Calculated properties

Calculations on Al₃GaTa₄Zr₄ [Amm2, No. 38] with DFT (PBEsol) yield an average DOS within approximately ±0.4 eV of the Fermi level of 0.795 states/eV per atom. Calculations on ZrTiMo2N2 [Pm] with DFT (PBEsol) yield a bulk resistivity at room temperature of 31.6 uOhm cm. With DFT (PBEsol), we obtain for CaIr₄Y [F4̄3m, No. 216] (+2% equibiaxial strain in (001)) (remark: without LO-TO splitting) a top zone-centre optical mode of 230 cm-1. With B1WC, we obtain for Li₃PSe₄ (lithium tetraselenophosphate) [P4̄3m, No. 215] a lowest Γ-point phonon frequency excluding acoustic modes (imaginary reported as negative) of 57.95 cm-1.